Calculated properties

We ran r2SCAN+rVV10 on Ti (10-10) [P6₃/mmc] deposited on BeSiN₂ (010) [Pna2₁], lattice match 3 (remark: this method failed a lab check: work of separation) and found that its work of separation is 3.33 J/m².
We ran r2SCAN+rVV10 on the WO₃ (001)/Rh (111) interface (remark: this method failed a lab check: a work of adhesion's change between two substrates) and found that its work of separation is 0.830 J/m², its work of adhesion (at most twice the metal's surface energy) is 0.834 J/m² and its contact angle is 133 degrees.
When FeAl₆ (100) [Cmcm] deposited on RuTe₂ (110) [Pa-3] is calculated with r2SCAN+rVV10 (remark: this method failed a lab check: work of separation), the work of separation is 1.81 J/m².
When Ti₅Al₂C₃ (0001) [R-3m] deposited on Nb (111) [Im-3m] is calculated with r2SCAN+rVV10, the work of separation is 3.73 J/m², the shortest distance across is 2.66 Å and the contact potential is 0.901 eV.